Computed values

Calculations on a B-on-C substitution neighboring a S-on-C substitution in 4H-silicon carbide (in its lowest form at each charge) with HSE06 hybrid DFT (remark: not checked against measurements) yield a transition level above the valence band top at a hydrostatic volume change of -1.5% (0/-1) of 3.032 eV, a transition level above the valence band top at a hydrostatic volume change of +1.5% (0/-1) of 2.985 eV, a transition level above the valence band top at +2% biaxial strain in the (001) plane (0/-1) of 2.821 eV, a transition level above the valence band top at -1% strain under uniaxial stress along [100] in the most favourable orientation (0/-1) of 2.939 eV and a transition level above the valence band top at +1% strain under uniaxial stress along [100] in the most favourable orientation (0/-1) of 2.945 eV.

With HSE06 hybrid DFT, we obtain for Au at a substitutional site neighboring the vanadium interstitial in c-silicon (in its lowest form at each charge) (remark: the spin is unsure) a transition level above the valence band top at a hydrostatic volume change of -1.5% (+1/0) of 0.290 eV, a transition level above the valence band top at a hydrostatic volume change of +1.5% (+1/0) of 0.305 eV, a transition level above the valence band top at -2% biaxial strain in the (001) plane in the most favourable orientation (+1/0) of 0.331 eV, a transition level above the valence band top at +2% biaxial strain in the (001) plane in the most favourable orientation (+1/0) of 0.181 eV, a transition level above the valence band top at -1% strain under uniaxial stress along [110] in the most favourable orientation (+1/0) of 0.245 eV and a transition level above the valence band top at +1% strain under uniaxial stress along [110] in the most favourable orientation (+1/0) of 0.251 eV.

With HSE06 hybrid DFT, we obtain for a C-on-O substitution neighboring a Ta-on-Hf substitution in m-hafnium dioxide (in its lowest form at each charge) (remark: the supercell may bias an open shell's anisotropy; its two charges lie on unlike sites or axes; not checked against measurements) a transition level above the valence band top at a hydrostatic volume change of -1.5% (+2/-1) of 2.672 eV, a transition level above the valence band top at a hydrostatic volume change of +1.5% (+2/-1) of 2.655 eV, a transition level above the valence band top at -2% biaxial strain in the (001) plane (+2/-1) of 2.725 eV, a transition level above the valence band top at +2% biaxial strain in the (001) plane (+2/-1) of 2.653 eV, a transition level above the valence band top at -1% strain under uniaxial stress along [100] (+2/-1) of 2.686 eV and a transition level above the valence band top at +1% strain under uniaxial stress along [100] (+2/-1) of 2.628 eV.

With HSE06 hybrid DFT, we obtain for a Cu-on-Zn substitution neighboring a Sn-on-Zn substitution in wurtzite zinc(II) oxide (in its lowest form at each charge) (remark: a doubtful electronic state; its two charges lie on unlike sites or axes; not checked against measurements) a transition level above the valence band top at a hydrostatic volume change of -1.5% (+2/+1) of 1.758 eV, a transition level above the valence band top at a hydrostatic volume change of +1.5% (+2/+1) of 1.742 eV, a transition level above the valence band top at -2% biaxial strain in the (001) plane (+2/+1) of 1.893 eV, a transition level above the valence band top at +2% biaxial strain in the (001) plane (+2/+1) of 1.703 eV, a transition level above the valence band top at -1% strain under uniaxial stress along [100] in the most favourable orientation (+2/+1) of 1.762 eV and a transition level above the valence band top at +1% strain under uniaxial stress along [100] in the most favourable orientation (+2/+1) of 1.715 eV.